DFT results

| Compound | Space group | System | Method | Remark | Result |
|---|---|---|---|---|---|
| Sr2ZnO3 | Immm | interstitial He | r2SCAN | in a cell of 24 atoms | E_bind (single He interstitial) -1.10 eV; relaxation volume of one He interstitial 4.6 Å^3 |
| LaRh₂P | Cmcm | He in an interstitial position | r2SCAN | - | E_bind (single He interstitial) -1.91 eV; relaxation volume of one He interstitial 5.0 Å^3; ΔM_tot of the cell on adding one He atom 0.00 Bohr magnetons |
| ScZrRhAg | P4/nmm | He in an interstitial position | r2SCAN | in a cell of 16 atoms | E_bind (single He interstitial) -1.89 eV; relaxation volume of one He interstitial 13.8 Å^3 |
| scheelite-type barium tungstate | - | He in an interstitial position | r2SCAN | - | E_bind (single He interstitial) -0.53 eV; relaxation volume of one He interstitial 3.3 Å^3; ΔM_tot of the cell on adding one He atom 0.00 Bohr magnetons |
| zircon-type hafnium silicate | - | He in an interstitial position | r2SCAN | - | E_bind (single He interstitial) -1.80 eV; relaxation volume of one He interstitial 2.4 Å^3; ΔM_tot of the cell on adding one He atom 0.00 Bohr magnetons |
| Hf(CN₂)₂ (hafnium carbodiimide) | C2/c | He in an interstitial position | r2SCAN | in a cell of 14 atoms | E_bind (single He interstitial) -0.01 eV; relaxation volume of one He interstitial 3.9 Å^3 |
| Sc3Zn2AlN | Fd-3m | interstitial He | PBEsol | - | E_bind (single He interstitial) -1.93 eV; relaxation volume of one He interstitial 0.7 Å^3; ΔM_tot of the cell on adding one He atom 0.00 Bohr magnetons |
| Y₃Pa₃Ge₂Si₉ | Imm2 | He in an interstitial position | r2SCAN | - | E_bind (single He interstitial) -1.08 eV; relaxation volume of one He interstitial 6.4 Å^3; ΔM_tot of the cell on adding one He atom 0.00 Bohr magnetons |